F⁻-induced Ge–Si bond scission in the SiGe model cluster GeH(GeH3)(SiH3)-SiH3 in water, 3 extra explicit H2O, [etchant] = 1 M, direct route, no adduct by PBE0-D3(BJ)/SMD//B3LYP-D4 (remark: this method missed its lab check) -> free energy of the pre-reaction complex with respect to the isolated reactants at 25 °C 33.7 kJ/mol, Gibbs energy of the first intermediate relative to the separated reactants (with the bond broken and a new group on the center, 25 °C) 172.6 kJ/mol, ΔG of the second intermediate vs. separated reactants (bond broken, new group bound to the center, 25 °C) 178.4 kJ/mol, ΔG(TS3, H transfer) vs. separated reactants at 25 °C 182.0 kJ/mol, ΔG of the product complex vs. separated reactants (25 °C) 82.4 kJ/mol
oxidation of the SiGe model compound Ge(SiH3)2F–H at the Ge–H bond with HO2⁻ in aqueous solution, 3 extra explicit H2O, [etchant] = 1 M, multistep oxidation pathway by LC-ωPBE-D3(BJ)/SMD//B3LYP-D4 (remark: this method missed its lab check) -> free energy of the pre-reaction complex with respect to the isolated reactants at 25 °C 10.5 kJ/mol, ΔG of the adduct intermediate with respect to the separate reactants at 25 °C -15.0 kJ/mol, Gibbs energy of the second transition state relative to the separated reactants (Ge-O forms, H-O forms, Ge-H breaks, O-O breaks and H transfer, 25 °C) 124.1 kJ/mol, ΔG of the product complex vs. separated reactants (25 °C) -385.5 kJ/mol